Computed values

formula, system, functional, remark, result
the reaction Al(CH3)3* → Al(CH3)2* + CH3* on Rh(211) precovered with 1.7 hfac per nm², "1.78 nm² cell, hfac: hexafluoroacetylacetonate", optB88-vdW//rev-vdW-DF2, "the same calculation in rev-vdW-DF2 missed its lab check on clean surfaces' barriers; the layer has a lower arrangement that the search missed; the layer rearranges into a higher form than its reference, and a lower one may exist; the search may have missed a lower arrangement of the layer", transition-state energy relative to the gas-phase reactant -1.76 eV
RhCl3(ad) → RhCl2(ad) + Cl(ad) on Al/Rh-terminated RhAl(110) precovered with CH3 at 7.9 × 10¹⁴ cm⁻², slab cell with a surface area of 1.01 nm², r2SCAN+rVV10//rev-vdW-DF2, the same calculation in rev-vdW-DF2 missed its lab check on clean surfaces' barriers; any barrier to entering the layer is left out, transition-state energy relative to the gas-phase reactant -1.96 eV
the reaction HI* → H* + I* on Ru(0001) precovered with 1.3 cod per nm², "1.59 nm² cell, cod: 1,5-cyclooctadiene", rev-vdW-DF2, this method missed its lab check on clean surfaces' barriers; any barrier to entering the layer is left out; the saddle is mainly another motion than the bond's breaking, transition-state energy relative to the gas-phase reactant -0.57 eV
"Co(CO)4* → Co(CO)3* + CO* over CoSi(100) terminated by Co and Si, CO precoverage 3.4 nm⁻²", slab cell with a surface area of 1.17 nm², optB88-vdW//rev-vdW-DF2, "the same calculation in rev-vdW-DF2 missed its lab check on clean surfaces' barriers; only an estimate, as no saddle converged; the top lies below the separated reactants or products", transition-state energy relative to the gas-phase reactant -2.70 eV
decomposition of surface-bound MoOCl3 to surface-bound MoCl3 and O on Mo(110) with 3.6 coadsorbed C2H5 per nm², slab cell with a surface area of 1.12 nm², optB88-vdW//rev-vdW-DF2, "the same calculation in rev-vdW-DF2 missed its lab check on clean surfaces' barriers; the layer rearranges into a higher form than its reference, and a lower one may exist; only an estimate, as no saddle converged", "transition-state energy relative to the gas-phase reactant -4.21 eV; change in apparent activation energy relative to the clean surface, both measured from the gas phase 0.54 eV"
reaction Ir(C2H4)2(Cp)* → Ir(C2H4)2* + (Cp)* on Ir(111) precovered with 5.6 NH per nm², slab cell with a surface area of 1.61 nm², optB88-vdW//rev-vdW-DF2, "the same calculation in rev-vdW-DF2 missed its lab check on clean surfaces' barriers; counts from the reactant's rearranged layer; the search may have missed a lower arrangement of the layer; a lower path, on which other bonds change too, may exist; the saddle is mainly another motion than the bond's breaking", transition-state energy relative to the gas-phase reactant 0.64 eV
Cl loss from AlCl3* to give AlCl2* and Cl* on the Al-terminated (110) facet of Al3Ta already carrying 7.2 Br adatoms per nm², slab cell with a surface area of 1.4 nm², optB88-vdW//rev-vdW-DF2, the same calculation in rev-vdW-DF2 missed its lab check on clean surfaces' barriers; the layer has a lower arrangement that the search missed; the surface itself rearranges; may include a further rebuilding of the surface; any barrier to entering the layer is left out, transition-state energy relative to the gas-phase reactant -0.28 eV
the reaction SiCl2* → SiCl* + Cl* on Si-terminated Mo3Si(110) precovered with 4.4 Cl per nm², 1.35 nm² cell, RPBE//rev-vdW-DF2, any barrier to entering the layer is left out, transition-state energy relative to the gas-phase reactant -1.06 eV
CH3CH(CH3)OH* → CH3CH(CH3)O* + H* on Pt(111), -, RPBE//rev-vdW-DF2, -, transition-state energy relative to the gas-phase reactant 1.13 eV
H loss from SiHCl3* to give SiCl3* and H* on the Si-terminated (10-12) facet of NbSi2 already carrying 6.5 Br adatoms per nm², slab cell with a surface area of 1.53 nm², r2SCAN+rVV10//rev-vdW-DF2, "the same calculation in rev-vdW-DF2 missed its lab check on clean surfaces' barriers; the barrier may be too high, as the path starts above the reactants' lowest state; the surface itself rearranges; the layer rearranges into a higher form than its reference, and a lower one may exist", transition-state energy relative to the gas-phase reactant 1.08 eV
reaction Ti(CH3CH(CH3)O)4* → Ti(CH3CH(CH3)O)3* + CH3CH(CH3)O* on Si-terminated C54-TiSi2(111) precovered with 7.7 CH3 per nm², slab cell with a surface area of 1.82 nm², optB88-vdW//rev-vdW-DF2, "the same calculation in rev-vdW-DF2 missed its lab check on clean surfaces' barriers; the surface itself rearranges; the layer rearranges into a higher form than its reference, and a lower one may exist; a lower path, on which other bonds change too, may exist", transition-state energy relative to the gas-phase reactant 1.65 eV
reaction C2H2* → 2 CH* on Ru/Si-terminated CsCl-type RuSi(110) precovered with 14.4 Si per nm², slab cell with a surface area of 0.97 nm², optB88-vdW//rev-vdW-DF2, "the same calculation in rev-vdW-DF2 missed its lab check on clean surfaces' barriers; the barrier may be too high, as the path starts above the reactants' lowest state; the surface itself rearranges", "transition-state energy relative to the gas-phase reactant -0.47 eV; change in apparent activation energy relative to the clean surface, both measured from the gas phase 0.09 eV"